Computed values

At the r2SCAN level, the ZrO$_2$–crystalline Ru$_3$Zr interface (remark: a learned potential made the glass) shows a vacuum work function of the electrode cleaved from the insulator of 3.888 eV and a rigid work of separation of 3.233 J/m2.

According to r2SCAN, Ti3Ni on amorphous ZrO2 (remark: a learned potential made the glass) has a vacuum work function of the electrode cleaved from the insulator of 3.616 eV and a rigid work of separation of 4.443 J/m2.

According to r2SCAN, the HfO$_2$–PdTi interface (remark: a learned potential made the glass) has a vacuum work function of the electrode cleaved from the insulator of 3.747 eV and a rigid work of separation of 3.085 J/m2.

According to r2SCAN, the HfO$_2$–crystalline MoZrN$_2$ interface, with 4.5 O/nm² at the interface (remark: a learned potential made the glass) has a vacuum work function of the electrode cleaved from the insulator of 5.278 eV.